## Ga3BAs4 in #215, neutral hydrogen interstitial defect (H_i), 32 atoms/cell
GGA-PBE results
largest shift of a host atom: 0.843 Å

## MgO (magnesia) in #139, neutral lithium interstitial defect (Li_i), -1.2% biaxial strain in the (001) plane, 32-atom supercell
GGA-PBE results
largest shift of a host atom: 0.258 Å

## MgGeN2 in P3m1, neutral Ge interstitial, under +1.6% of biaxial strain in the (0001) plane (on the ordered crystal's own axes), 36-atom cell
GGA-PBEsol results
largest shift of a host atom: 1.394 Å

## NbTaHfC3 in #107, neutral native carbon interstitial (C_i), 30 atoms/cell
r²SCAN results
largest shift of a host atom: 0.355 Å

## Al2PAs in R3m, neutral P interstitial, under +1.2% of biaxial strain in the (0001) plane ({111} on the underlying cubic axes), 28-atom cell
GGA-PBE results
largest shift of a host atom: 1.076 Å

## hexagonal close-packed metallic lithium, neutral hydrogen interstitial defect (H_i), 48 atoms/cell
GGA-PBE results
largest shift of a host atom: 0.117 Å

## Ga3PSb2 in #156, neutral native gallium interstitial (Ga_i), 24 atoms/cell
GGA-PBEsol results
largest shift of a host atom: 0.136 Å

## SbSI (antimony sulfide iodide) in #62, neutral lithium interstitial defect (Li_i), 24 atoms/cell
PBE+D3(BJ) results
largest shift of a host atom: 0.223 Å